Simulation summary

The (100) surface of UFe₄Sn₂ (P4₂/mnm, no. 136) (film thickness 3.5 Å) was studied in PBEsol, where its surface energy equals 1.26 J/m2.
V substituting for Zn in Cu2ZnGeTe4 (I-42m) (1 in 5) was studied in r2SCAN (remark: doubtful), where its substitution energy equals 0.64 eV.
Within PBEsol, the (010) surface of MnCu₂Zn₆ (C2/m, no. 12) (film thickness 3.8 Å) (remark: not the ground state) is found to have a surface energy of 1.36 J/m2.
Within PBEsol+D3(BJ), an antimony substitutional on bismuth (SbBi) in Cu₂BiInSe₄ (I4̄2m, no. 121) (site fraction 1/4) (remark: doubtful: it includes the strain energy of another functional's geometry) is found to have a substitution energy of 0.46 eV.